With rVV10, we obtain for PNO2F6 in C2/m (remark: doubtful) a volume per atom of 11.9 Å³/atom.